Calculated properties

| Crystal | Symmetry | System | Method | Remark | Result | experiment |
|---|---|---|---|---|---|---|
| AuCaSr2 | Pnma | (010) face, 15.5-Å-thick slab | v2-sregTM | - | DOS near EF (about ±0.2 eV) 0.957 states/eV per atom | - |
| PtMoHf2Si2 | Pmn21 | (100) face, 11.1-Å-thick slab | r2SCAN+rVV10 | - | theoretical electronic band gap 0.00 eV | - |
| PbFe2SrBa2O9 | P-3m1 | - | GGA-PBEsol | doubtful: the cell and its end members may not have kept one structure | energy of mixing ΔE_mix (reference states: Ba3Fe2PbO9 and Sr3Fe2PbO9, both in space group P-3m1) -2.144 meV per atom | - |
| ordered YSc2.5Ga0.5N4 | C222 | neutral Sc vacancy (V_Sc) (site 1 of 4), 32 atoms per supercell, pure elements as reference | LDA | doubtful: it includes the strain energy of another functional's geometry | formation energy E_f 8.87 eV | - |
| TlGeI3 | Pnma | Tl-site Mg (Mg_Tl), 1-in-8 replacement | r2SCAN+rVV10 | - | theoretical largest spacing between adjacent energy levels near the Fermi level 2.045 eV; theoretical HOMO-LUMO energy gap ΔEHL 0.000 eV | - |
| Ag2GeTe3 | Cm | - | GGA-PBEsol | - | DOS near EF (about ±0.4 eV) 0.285 states/eV per atom | - |
| Ca2SiGeO6 | Fm-3m | - | GGA-PBEsol | - | mean high-frequency relative permittivity 4.061; static refractive index n(0) averaged over directions 2.015; birefringence (ne − no) 0.000 | - |
| Fe4PtPd3 | Cmmm | neutral Pt vacancy, 32-atom cell | GGA-PBEsol | - | mean outward relaxation of the nearest neighbours around the defect -0.041 Å; largest host-atom relaxation distance 0.078 Å | - |
| rock-salt SrS | Fm-3m | (110) surface, 8.4 Å film | HISS | - | E_vac − E_CBM 1.61 eV | - |
| Sn3Br2I4 | P-3m1 | neutral Li interstitial, 36-atom cell | r2SCAN+rVV10 | doubtful | total spin magnetic moment of the cell 0.333 μ_B; largest on-site spin moment 0.057 μ_B | - |
| H2Pb3O3I2 | P-1 | - | DD-RSH-CAM | - | theoretical largest spacing between adjacent energy levels near the Fermi level 3.719 eV; theoretical HOMO-LUMO energy gap ΔEHL 3.719 eV | - |
| Ru2LaSrSi2 | P4mm | - | HSE12s | - | DOS near EF (about ±0.4 eV) 0.509 states/eV per atom | - |
| In4ZnP4S | R3m | - | PBEsol+U | - | me* 0.06 m0 | - |
| Al2Mo3Ti3 | R32 | - | SevenNet-0 (machine-learned potential) | - | lowest zone-center optical phonon frequency (negative if imaginary) 109.3 cm^-1 | - |
| fcc cobalt | - | (111) face, 6.0-Å-thick slab | r²SCAN | - | work function φ 5.08 eV | Co (fcc, Fm-3m): work function 5 eV |
| Ni2PtPdHf4Si4 | Pm | - | GGA-PBEsol | - | polycrystalline longitudinal elastic wave velocity vl 5.129 km/s; speed of sound (shear waves, polycrystal) 2.748 km/s; θD from the mean sound velocity 355.6 K | - |
| Ga2Ba3Ge2 | Immm | (010) face, 12.4-Å-thick slab | r2SCAN+SOC | - | DOS near EF (about ±0.2 eV) 0.526 states/eV per atom | - |
| CaZr4Zn5 | P4/mmm | (110) surface, 9.5 Å film | HSE | - | DOS near EF (about ±0.2 eV) 0.549 states/eV per atom | - |
| ZrCuGeAs | P4/nmm | - | r²SCAN | - | DOS near EF (about ±0.2 eV) 0.140 states/eV per atom | - |
| ordered AlP0.5As0.5 | Pca21 | neutral Al-on-As antisite defect (Al_As), 32 atoms per supercell, pure elements as reference | TM | doubtful: it includes the strain energy of another functional's geometry | formation energy E_f 2.45 eV | - |
| LaCu2InO4 | P-3m1 | - | MACE-MPA-0 (machine-learned potential) | - | bulk elastic modulus 106 GPa | - |
| MnNaCs2H6 | P-3m1 | - | PBEsol+DMFT | - | largest paramagnetic-state d-shell local moment at long times 2.256 μ_B; largest instantaneous d-shell moment m_inst 2.533 μ_B | - |
| AlB2-type zirconium diboride | - | (10-11) face, 6.5-Å-thick slab | optB88-vdW | - | work function φ 4.23 eV | ZrB2 (P6/mmm): work function 3.74 eV (298 K) |
| GaVF6 | P-1 | - | r²SCAN | - | magnetic moment per atom 0.25 Bohr magnetons per atom | - |
| In9Zr2 | P-3 | neutral In vacancy (V_In) (11-fold site), 33 atoms/cell | mBEEF | - | DOS near EF (about ±0.4 eV) 0.396 states/eV per atom | - |
| CuBaSi | P-6m2 | (11-20) face, 6.2-Å-thick slab | GGA-PBEsol | - | theoretical electronic band gap 0.00 eV | - |
| ReB2-type ruthenium diboride | P63/mmc | (10-10) face, 5.0-Å-thick slab | LDA | doubtful: it includes the strain energy of another functional's geometry | surface energy γ 2.66 J m⁻² | - |
| Ru2Cr | P63/mmc | (10-10) face, 14.2-Å-thick slab | GGA-PBEsol | - | DOS near EF (about ±0.2 eV) 0.823 states/eV per atom; spin polarization near the Fermi level 14.37 %; largest on-site spin moment 2.111 μ_B | - |
| Zr2YCa3N6 | - | (010)-oriented film, ~10 Å slab cut parallel to {11-20} of the hexagonal parent structure, with Mg occupying the outermost Ca sites | GAM | - | work function φ 4.54 eV | - |
| KAsSe2 | Cc | Se-site I (I_Se) (site 2 of 4), 1-in-16 replacement | AM05 | - | total spin magnetic moment of the cell 1 μ_B; largest on-site spin moment 0.362 μ_B | - |
| scheelite-type BaWO4 | I41/a | Mg substituting for W, 25% Mg | TASK | - | total spin magnetic moment of the cell 4 μ_B; largest on-site spin moment 0.799 μ_B | - |
| NiTiHfSi3 | Amm2 | - | optB86b-vdW | - | theoretical electronic band gap 0.00 eV | - |